Simulation summary

At the r²SCAN+rVV10 level, Ag2HgSnSe2S2 (C2) shows a shear modulus of elasticity of 12 GPa and a Young's modulus (Y) of 33 GPa.

According to r²SCAN+rVV10, NaBiTeS (R3m) has a shear modulus of elasticity of 22 GPa and a Young's modulus (Y) of 56 GPa.

According to r2SCAN meta-GGA, Sr3MgTa2O9 (P21/c) has a shear modulus of elasticity of 82 GPa and a Young's modulus (Y) of 209 GPa.

At the r²SCAN+rVV10 level, Ca3Ag2Sn2P4 (P-3m1) shows a shear modulus of elasticity of 21 GPa and a Young's modulus (Y) of 56 GPa.

According to r2SCAN meta-GGA, LaSi2 (P42/mmc) has a shear modulus of elasticity of 38 GPa and a Young's modulus (Y) of 98 GPa.

According to r2SCAN meta-GGA, Zn8Hf9N18 (P3m1) has a shear modulus of elasticity of 78 GPa and a Young's modulus (Y) of 204 GPa.

At the r²SCAN+rVV10 level, Rb2LiPtF5 (P4/mmm) shows a shear modulus of elasticity of 20 GPa and a Young's modulus (Y) of 52 GPa.

At the r²SCAN+rVV10 level, Sn2Te5 (C2/m) shows a shear modulus of elasticity of 11 GPa and a Young's modulus (Y) of 29 GPa.

According to r2SCAN meta-GGA, Y2Zr5O13 (P-1) has a shear modulus of elasticity of 98 GPa and a Young's modulus (Y) of 254 GPa.

According to r2SCAN meta-GGA, Sr3Cu2Al2O5Se2 (I4/mmm) has a shear modulus of elasticity of 64 GPa and a Young's modulus (Y) of 160 GPa.

According to r²SCAN+U, YNi2Ge2 (I4/mmm) has a shear modulus of elasticity of 55 GPa and a Young's modulus (Y) of 145 GPa.

At the r2SCAN meta-GGA level, LiCa2Mg2AlN4 (C2/m) shows a shear modulus of elasticity of 86 GPa and a Young's modulus (Y) of 205 GPa.

According to r2SCAN meta-GGA, MoO3 (Fdd2) has a shear modulus of elasticity of 11 GPa and a Young's modulus (Y) of 29 GPa.

According to r2SCAN meta-GGA, Ti3W3C5N (P63mc) has a shear modulus of elasticity of 237 GPa and a Young's modulus (Y) of 575 GPa.

According to DFT (PBEsol), Pt2HfIn (Fm-3m) has a shear modulus of elasticity of 30 GPa and a Young's modulus (Y) of 86 GPa.

According to r2SCAN meta-GGA, Cs2ZrO3 (Cmcm) has a shear modulus of elasticity of 20 GPa and a Young's modulus (Y) of 52 GPa.

According to r2SCAN meta-GGA, Ta2ReGe (P4/nmm) has a shear modulus of elasticity of 119 GPa and a Young's modulus (Y) of 301 GPa.

According to r2SCAN meta-GGA, Ba4Sb6O19 (I23) has a shear modulus of elasticity of 58 GPa and a Young's modulus (Y) of 147 GPa.

According to DFT-LDA, LaRu3Rh3As4 (P-6m2) has a shear modulus of elasticity of 86 GPa and a Young's modulus (Y) of 228 GPa.

At the r²SCAN+rVV10 level, TlPbCl3 (Pnma) shows a shear modulus of elasticity of 7 GPa and a Young's modulus (Y) of 20 GPa.

According to r2SCAN meta-GGA, La4O4TeF2 (I4/mmm) has a shear modulus of elasticity of 43 GPa and a Young's modulus (Y) of 111 GPa.

At the r²SCAN+U level, Cu2Mn3(AsO4)3 (C2/c) shows a shear modulus of elasticity of 36 GPa and a Young's modulus (Y) of 99 GPa.

According to r²SCAN+D4, Lu2Te3 (C2/m) has a shear modulus of elasticity of 18 GPa and a Young's modulus (Y) of 44 GPa.

At the r²SCAN+rVV10 level, CsZr6GaSi9Te2 (P-4m2) shows a shear modulus of elasticity of 68 GPa and a Young's modulus (Y) of 165 GPa.